crystal	symmetry	system	theory	result
MgBeSi2As4	I-4	holes	HSE06 with spin–orbit coupling	peak thermoelectric power factor per relaxation time at 300 K for a thermopower magnitude of 100 μV/K or more 8.9 ×10¹⁰ W/(m K² s); peak thermoelectric power factor per relaxation time at 600 K for a thermopower magnitude of 100 μV/K or more 37 ×10¹⁰ W/(m K² s)
Cd4BeS5	I-4	hole carriers	HSE06 with spin–orbit coupling	maximum S²σ/τ at 300 K 16 ×10¹⁰ W/(m K² s); maximum S²σ/τ at 600 K 42 ×10¹⁰ W/(m K² s); maximum S²σ/τ at 900 K 61 ×10¹⁰ W/(m K² s)